Relaxed structures from a DFT study of Au on Si's site next to Bi on Si's site in Si (Fd-3m)

They can include metastable forms, forms that only their symmetry keeps from distorting, and reference structures, such as a clean host or a free molecule. Many lattices were held, and may come from another functional. Learned potentials proposed many of the starting structures, and made any amorphous part.

A supercell with the defect (1 Au, 1 Bi and 214 Si atoms, charge -1, net moment 1 μB), relaxed in HSE06:
216
Lattice="16.3327 0 0 0 0 16.3327 0 -16.3327 0" pbc="T T T"
Si 6.129 -15.65 0.681
Si 11.569 -15.655 0.679
Si 0.688 -15.606 0.73
Si 3.404 -12.925 0.68
Si 8.847 -12.932 0.683
Si 14.29 -12.928 0.678
Si 0.678 -10.201 0.677
Si 6.122 -10.207 0.682
Si 11.567 -10.211 0.68
Si 3.398 -7.485 0.678
Si 8.843 -7.488 0.68
Si 14.291 -7.516 0.715
Si 0.673 -4.794 0.709
Si 6.126 -4.765 0.678
Si 11.534 -4.764 0.719
Si 3.449 -2.034 0.731
Si 8.852 -2.043 0.679
Si 14.259 -2.047 0.712
Si 4.766 -14.289 2.039
Si 10.208 -14.294 2.041
Si 2.041 -11.561 2.038
Si 7.486 -11.569 2.042
Si 12.926 -11.573 2.041
Si 4.76 -8.846 2.04
Si 10.206 -8.849 2.04
Si 7.481 -6.128 2.041
Si 12.925 -6.13 2.047
Si 15.653 -3.401 2.05
Si 7.493 -0.68 2.039
Si 15.651 -14.261 2.07
Si 15.646 -8.872 2.065
Si 2.039 -6.142 2.063
Si 4.793 -3.403 2.07
Si 10.18 -3.408 2.068
Si 2.044 -0.678 2.055
Si 12.912 -0.681 2.064
Si 8.849 -15.652 3.403
Si 3.408 -15.646 3.407
Si 14.288 -15.648 3.409
Si 0.683 -12.91 3.415
Si 6.126 -12.929 3.403
Si 11.567 -12.934 3.402
Si 3.403 -10.206 3.402
Si 8.846 -10.208 3.403
Si 14.285 -10.224 3.414
Si 0.676 -7.502 3.415
Si 6.121 -7.488 3.402
Si 11.564 -7.491 3.405
Si 3.406 -4.766 3.407
Si 8.829 -4.77 3.415
Si 14.288 -4.767 3.406
Si 0.68 -2.042 3.411
Si 6.145 -2.039 3.415
Si 11.552 -2.045 3.416
Si 2.044 -14.283 4.763
Si 7.488 -14.29 4.763
Si 12.927 -14.289 4.768
Si 4.764 -11.567 4.763
Si 10.208 -11.57 4.764
Si 15.649 -11.57 4.77
Si 2.042 -8.852 4.769
Si 12.925 -8.853 4.763
Si 7.485 -8.847 4.764
Si 4.765 -6.128 4.766
Si 10.202 -6.13 4.764
Si 15.651 -6.128 4.766
Si 2.045 -3.404 4.767
Si 7.486 -3.406 4.77
Si 12.927 -3.404 4.766
Si 4.772 -0.678 4.763
Si 10.203 -0.679 4.77
Si 15.651 -0.677 4.767
Si 11.57 -15.653 6.127
Si 0.683 -15.643 6.119
Si 6.129 -15.649 6.127
Si 3.405 -12.926 6.126
Si 8.848 -12.931 6.126
Si 14.287 -12.924 6.123
Si 0.68 -10.218 6.116
Si 6.124 -10.207 6.126
Si 11.566 -10.21 6.129
Si 3.402 -7.486 6.126
Si 8.845 -7.489 6.129
Si 14.286 -7.492 6.12
Si 0.68 -4.766 6.125
Si 6.133 -4.768 6.12
Si 11.563 -4.769 6.12
Si 3.411 -2.039 6.119
Si 8.839 -2.043 6.117
Si 14.29 -2.042 6.125
Si 4.767 -14.288 7.485
Si 10.21 -14.292 7.487
Si 15.652 -14.275 7.471
Si 2.044 -11.56 7.482
Si 7.487 -11.568 7.486
Si 12.928 -11.57 7.492
Si 15.646 -8.871 7.462
Si 4.763 -8.845 7.487
Si 10.208 -8.847 7.491
Si 2.041 -6.127 7.486
Si 7.486 -6.127 7.49
Si 12.927 -6.127 7.48
Si 4.783 -3.402 7.467
Si 10.186 -3.409 7.465
Si 15.65 -3.405 7.483
Si 2.047 -0.674 7.473
Si 7.496 -0.678 7.482
Si 12.929 -0.682 7.488
Si 3.405 -15.649 8.842
Si 14.299 -15.632 8.826
Si 0.679 -12.914 8.834
Si 6.126 -12.929 8.847
Si 3.403 -10.203 8.85
Si 8.847 -10.209 8.848
Si 0.671 -7.52 8.81
Si 6.122 -7.486 8.85
Si 3.429 -4.757 8.82
Si 14.286 -4.77 8.838
Si 11.538 -2.052 8.814
Si 0.689 -2.034 8.827
Si 6.141 -2.042 8.834
Si 8.853 -15.652 8.851
Si 11.57 -12.935 8.851
Si 14.286 -10.206 8.851
Si 11.57 -7.484 8.851
Si 8.849 -4.769 8.85
Si 2.045 -14.267 10.188
Si 7.49 -14.289 10.206
Si 12.935 -14.297 10.21
Si 4.766 -11.565 10.206
Si 10.211 -11.57 10.207
Si 15.652 -11.565 10.209
Si 2.038 -8.841 10.206
Si 7.485 -8.845 10.207
Si 12.935 -8.837 10.218
Si 15.661 -6.157 10.16
Si 4.76 -6.121 10.208
Si 10.216 -6.121 10.218
Si 2.075 -3.394 10.16
Si 7.49 -3.403 10.208
Si 12.9 -3.399 10.164
Si 4.789 -0.676 10.188
Si 10.215 -0.685 10.207
Si 15.66 -0.658 10.17
Si 0.71 -4.782 11.42
Si 14.273 -2.025 11.437
Si 0.687 -15.624 11.537
Si 3.433 -2.035 11.536
Si 11.583 -15.665 11.578
Si 6.132 -15.648 11.568
Si 3.406 -12.922 11.568
Si 8.85 -12.931 11.567
Si 14.293 -12.93 11.571
Si 0.677 -10.2 11.57
Si 6.125 -10.207 11.567
Si 11.567 -10.208 11.568
Si 3.392 -7.473 11.576
Si 8.846 -7.489 11.568
Si 14.287 -7.464 11.578
Si 6.125 -4.763 11.57
Si 11.588 -4.77 11.578
Si 8.854 -2.045 11.571
Au 15.277 -3.801 12.661
Si 2.17 -0.554 12.845
Si 4.793 -14.261 12.929
Si 10.211 -14.294 12.927
Si 15.657 -14.291 12.931
Si 2.042 -11.563 12.927
Si 7.485 -11.57 12.927
Si 12.93 -11.566 12.93
Si 10.173 -8.882 12.931
Si 4.761 -8.844 12.925
Si 15.646 -8.835 12.927
Si 2.007 -6.088 12.903
Si 7.488 -6.125 12.929
Si 4.764 -3.397 12.931
Si 10.217 -3.409 12.928
Si 7.492 -0.68 12.928
Si 12.966 -0.717 12.908
Si 12.881 -6.171 12.973
Bi 0.576 -2.146 14.182
Si 8.853 -15.654 14.292
Si 3.451 -15.604 14.297
Si 14.271 -15.638 14.288
Si 0.68 -12.923 14.29
Si 6.139 -12.915 14.292
Si 11.559 -12.921 14.288
Si 3.399 -10.2 14.291
Si 8.829 -10.226 14.292
Si 14.288 -10.201 14.291
Si 0.663 -7.459 14.285
Si 6.133 -7.496 14.288
Si 11.519 -7.535 14.283
Si 3.416 -4.784 14.286
Si 8.852 -4.766 14.291
Si 11.59 -2.057 14.288
Si 6.131 -2.042 14.29
Si 14.154 -4.884 14.418
Si 12.915 -14.279 15.647
Si 4.763 -11.563 15.649
Si 2.03 -8.83 15.64
Si 4.775 -6.138 15.646
Si 10.22 -0.689 15.642
Si 2.042 -14.282 15.652
Si 7.49 -14.29 15.65
Si 10.201 -11.569 15.653
Si 15.649 -11.563 15.65
Si 7.486 -8.854 15.652
Si 12.922 -8.847 15.655
Si 15.623 -6.156 15.694
Si 10.207 -6.133 15.655
Si 7.491 -3.405 15.651
Si 12.889 -3.426 15.702
Si 4.773 -0.68 15.652
Si 2.161 -3.484 15.783
Si 15.57 -0.562 15.783
